{"formula": "•C≡Si3 center with Cl added close to the SiO2/4H-SiC{0001} interface", "case": "1.0 Å into the 4H-SiC from interface 2, the C face, (000-1), of 4H-SiC against SiO2", "xc": "DFT (r2SCAN)", "remark": "one site in one model; shallow levels aren't counted; a lower structure may be missing", "thermodynamically stable charge state over the entire 4H-SiC band gap [e]": 0.00}